According to r2SCAN+rVV10, ScTeI (Pmmn) has a shear elastic modulus of 17 GPa and a Young's modulus of 42 GPa.

At the r2SCAN level, HfFeCu2 (#2) shows a max. atomic moment of 2.24 μB, a magnetization of 0.00 T, an absolute value of the spin polarization at E_F of 0.00 % and a lowest energy among non-FM spin configurations, referenced to FM of -16 meV per magnetic atom.

At the r2SCAN+rVV10 level, Tl4Ag2Hg5Te8 (#2) shows a bulk modulus B_0 of 30 GPa.

At the r2SCAN level, Co3Al4 (#166) shows a ρ of 5.32 g/cm^3, an E_hull (compound itself excluded from the hull) of 99 meV per atom, a cohesive energy (E_coh) of 4.47 eV atom⁻¹ and a total density of states (TDOS) at E_F of 0.66 per eV per atom.